compound	symmetry	functional	bulk elastic modulus [GPa]
Mg6Pd5Sn	Immm	DFT-PBEsol	93
LaPtGe2	Cmcm	DFT-PBEsol	108
SrCa₃Rh₂Ag₂N₂	Fmmm	MACE-MPA-0 (machine-learned potential)	59
LaSnSe	I4/mmm	DFT-PBEsol	62
BaMgCu₂Si₂	P-3m1	hybrid DFT (HSE06)	67
MgBe₃C₄N₈	I222	PET-OMat-S (machine-learned potential)	103
Sr₂Pt₂InSn₃	Cm	DFT-PBEsol	62
Na2Sc2TiSn3O12	R3	MACE-MPA-0 (machine-learned potential)	139
CaPdCuGa	R3m	DFT-PBEsol	61
Pt2CuIn	I4/mmm	PET-OMat-S (machine-learned potential)	168
Zr₂Ge	I4/mcm	MACE-MPA-0 (machine-learned potential)	114
Cs₂Cd₂SnTe₄	C2/m	DFT-PBEsol	21
ordered Al₀.₆Ga₀.₄P	Imm2	DFT (r2SCAN)	90
LiZrPtGa	F-43m	DFT-PBEsol	143
Sn6Ge2TeSe7	I4/mmm	PET-OMAD-S (machine-learned potential)	55
K4AuCuP2	C2/m	DFT (r2SCAN)	27
Ni₂AuZn	Pmmn	PET-OMat-S (machine-learned potential)	154
FeNi5W2	I4/mmm	MACE-MPA-0 (machine-learned potential)	232
Al₅GaSi₆P₆	Cm	DFT-PBEsol	87
FeCo₃Sn₄	Im-3m	SevenNet-0 (machine-learned potential)	143
Sr₅N₂SeS	Cm	DFT (r2SCAN)	49
BaSr₄Zn	P4/mmm	DFT-PBEsol	14
AgCdHgAlTe4	I-4	DFT (LDA)	52
ordered ZnSe₀.₅Te₀.₅	I-42d	DFT-PBEsol	57
CoAg₂Cu₃	P-3m1	EAM (force field)	121
Hf₃Pd₂In₃	P-62m	SevenNet-0 (machine-learned potential)	123
Mn₃Ni₂	P4/mmm	PET-OMat-S (machine-learned potential)	127
WPd₇Pt	Imm2	EAM (force field)	189
Ni₇PtAl₄	Pm	PET-OMat-S (machine-learned potential)	176
Cd₂SnGePSb₃	P1	DFT-PBEsol	49
AlGaS₃	Cc	DFT (r2SCAN)	34
Cd₄HgS₃Te₂	Cm	DFT-PBEsol	51